| crystal | space group | system | functional | remark | result |
|---|---|---|---|---|---|
| amorphous InGaO_x (In/Ga = 1/2) | - | O atom (bonded to 3 Ga; 1.91 Å from the defect) at an O vacancy (charge +2; the missing O was bonded to 1 In and 2 Ga; nearest metals Ga at 2.1 Å, Ga at 2.2 Å, In at 2.9 Å, In at 3.3 Å and Ga at 3.4 Å) | LAK on r2SCAN geometries | such values missed their lab check; a learned potential made the glass | quadrupole coupling C_Q of ¹⁷O -3.10 MHz |
| amorphous mixed oxide of indium, gallium and zinc in the atomic proportions 1:3:6 | - | O atom (of a hydroxyl; neighbours Ga at 1.92 Å (which has 4 O), Zn at 2.05 Å (4 O), Zn at 2.16 Å (4 O); H at 1.005 Å; 1.01 Å from the defect) at an O vacancy holding two H (charge +2; as one H on metal and a hydroxyl; the missing O was bonded to 4 Zn; nearest metals Zn at 1.8 Å, Zn at 2.1 Å, Zn at 2.7 Å, Zn at 2.9 Å and Ga at 3.5 Å) | HSE06 ΔSCF on r2SCAN geometries | a learned potential made the glass; without the cell's charged background, about 0.2 eV higher per unit of positive charge | core-level O 1s binding-energy shift (relative to its element's mean in the defect-free film) 2.10 eV |
| BaZrO$_3$ perovskite containing 1 barium vacancy and 1 oxygen vacancy per 8 formula units | - | lowest-energy ordering among those sampled, stress-free, SG Amm2, pseudocubic lattice parameters a ≤ b ≤ c, single domain at 0 K under clamped (fixed-strain) conditions | PBEsol | the same calculation in r2SCAN+rVV10 missed its lab check | mean static permittivity 40.3; static permittivity along a 39.0; static permittivity along b 39.0; static permittivity along c 42.8 |
| 4-atom Fe nucleus on a Cu(100) substrate | - | prior to any reaction with the substrate | r2SCAN+rVV10 | this method missed its lab check | energy of the heaped or upright form less the flat-lying form 0.94 eV |
| sinoite (Si$_2$N$_2$O) | - | Sc replacing Si, charge +1, spin 1, about C1 symmetry, nucleus: Si with 1 O at 1.61 Å and 3 N at 1.70 to 1.73 Å, 3.36 Å from the atom with the most spin | DD-PBE0 on HSE06 geometries | - | net spin on the atom (in its Voronoi cell) -0.003 electrons |
| CH3CHCH2 adsorbed on Al-terminated NiAl(100) | - | - | r2SCAN+rVV10//rev-vdW-DF2 | the same calculation in rev-vdW-DF2 missed its lab check | adsorption energy (negative if bound) -1.80 eV; formation energy (against CH4(g) and H2(g)) 1.36 eV |
| Nb4N3 | I4/mmm | dissolved Mg, rich limits set by the pure elements or spontaneous vacancies, ignoring other compounds | r²SCAN | not checked against measurements | equilibrium activation energy of diffusion as an interstitial, from its most stable site (Nb-rich) 9.03 eV; equilibrium activation energy of diffusion as an interstitial, from its most stable site (N-rich) 10.66 eV |
| reaction cyclo[CH2CH2CHCHCH]* → CpH* + H* on Al/Cu-terminated θ-CuAl2(101) | - | - | optB88-vdW//rev-vdW-DF2 | not checked against measurements | reaction energy (each species adsorbed separately) 0.42 eV |
| HfSiO$_4$ | I4$_1$/amd, No. 141 | Al–vacancy defect pair (Al$_{\mathrm{Si}}$–V$_{\mathrm{O}}$), charge 0, Cs symmetry, local vibrational mode: the 2nd highest of 2, mainly a stretch of O-Al, in a phonon gap | r²SCAN | - | share of the mode's kinetic energy (on an O 1.72 Å from the defect's Al, the highest in share of 3 such) 0.54; share of the mode's kinetic energy (on the defect's Al) 0.13; share of the mode's kinetic energy (on an O 1.72 Å from the defect's Al, the 2nd highest in share of 3 such) 0.08; share of the mode's kinetic energy (on an O 1.72 Å from the defect's Al, the 3rd highest in share of 3 such) 0.07 |
| Mo | Im-3m, No. 229 | pair of substitutional tungsten (replacing molybdenum) and interstitial carbon atoms, 3.54 Å pair in a 108-site cell, 2 host atoms common to both first shells, C–Mo coordination number 6 | PBEsol on rescaled r2SCAN geometries | not checked against measurements | binding energy (positive if they attract) -0.004 eV |
| hydroxylated α-phase Al$_2$O$_3$(0001) at 15.3 bridging OH per nm² | - | reaction O-H* + WCl6 → O-WCl5* + HCl (first ligand exchange), periodic cell with a 1.37 nm² cross section | rev-vdW-DF2//r2SCAN+rVV10 | r2SCAN+rVV10 missed its lab check on barriers; a higher saddle may lie on the way; other bonds change too; the saddle covers only a later part of the step; the saddle covers only part of the step | reverse barrier (from the adsorbed products) 0.62 eV |
| the reaction Rh(cod)(Cp)* → Rh(cyclo[CCHCHCHCH])(cod)* + H* on Rh(211) precovered with 7.3 CO per nm² | - | 1.78 nm² cell, cod: 1,5-cyclooctadiene | harmonic transition-state theory on RPBE//rev-vdW-DF2 | may be too fast, as any rise to the separated fragments isn't counted | log10 of the reaction probability per collision from the gas (300 °C, if the layer doesn't block it) -39.6 |
| single zirconium adatom at an A-type step, with its square microfacet, on Ir(111) | - | - | transition-state theory on RPBE with r2SCAN+rVV10's prefactor | the same calculation in r2SCAN+rVV10 missed its lab check on barriers | rate per path of descending the step by a hop (25 °C) 0.41 s⁻¹; rate per path of descending the step by a hop (100 °C) 150 s⁻¹; rate per path of descending the step by a hop (250 °C) 130000 s⁻¹; rate per path of descending the step by a hop (400 °C) 5.4e+06 s⁻¹ |
| Mo-site-doped 2H-MoTe$_2$ (P63/mmc) with an atomic ratio Hf/(Mo + Hf) of 4.17% (5.4×10²⁰ cm⁻³) | - | bulk layered material, dopants in the neutral charge state, periodically repeated, pristine-host r2SCAN+rVV10 cell, C2v (mm2) point symmetry at the dopant site, without SOC | TASK on r2SCAN+rVV10 geometries | not checked against measurements; another form is close in energy, and other methods may prefer it | theoretical mean energy of the minority-spin impurity band in the gap (above the valence band edge) 0.27 eV; theoretical bottom of the minority-spin impurity band in the gap (above the valence band edge) 0.23 eV; theoretical top of the minority-spin impurity band in the gap (above the valence band edge) 0.33 eV; filling of the minority-spin impurity band in the gap 0.0 %; share on Hf of the minority-spin impurity band in the gap 7 %; share on Hf's neighbors of the minority-spin impurity band in the gap 7 % |
| overlayer of Al$_2$O$_3$ on (001)-oriented GaAs terminated by gallium atoms | - | Ga dangling bond (backed by two As and one O) with Mg in place of the Ga (charge 0; at the interface; nearest its centre are Mg at 0.0 Å, O at 2.0 Å and O at 2.0 Å) in a stack | PBEsol on HSE06 geometries | atoms' shifts narrowly missed their lab check; one small model of the interface; includes a wider rearrangement of the stack; atoms move off their sites; the defect has rebonded away from its first site | initial-state O 1s binding-energy shift caused by the defect (one atom 2.0 Å from the defect's centre, the lower in value of 2 sorts there) -0.61 eV; initial-state O 1s binding-energy shift caused by the defect (one atom 2.0 Å from the defect's centre, the higher in value of 2 sorts there) -0.08 eV; initial-state O 1s binding-energy shift caused by the defect (one atom 2.1 Å from the defect's centre) 0.12 eV; initial-state As 3d binding-energy shift caused by the defect (one atom 2.5 Å from the defect's centre) -0.37 eV; initial-state Al 2p binding-energy shift caused by the defect (one atom 2.6 Å from the defect's centre) -0.63 eV; initial-state Ga 2p binding-energy shift caused by the defect (one atom 3.0 Å from the defect's centre) -0.28 eV |
| amorphous In-Ga-Zn oxide (In:Ga:Zn = 2:3:1) | - | O vacancy holding one H (charge 0; as H on metal; the missing O was bonded to 2 In and 2 Ga; nearest metals Ga at 2.0 Å, In at 2.1 Å, Ga at 2.2 Å, In at 2.2 Å and Zn at 3.4 Å) | HSE06 on r2SCAN geometries | not checked against measurements; a learned potential made the glass; it may ionize in a larger cell; this form is never the stable one in HSE06 | standard deviation of the whole ESR pattern from In, Ga and H hyperfine splittings 426.7 mT; standard deviation of the whole ESR pattern from In, Ga and H hyperfine splittings (without the nucleus that adds most) 85.2 mT; participation ratio of the spin (as a share of a cell of about 170 atoms) 0.038 |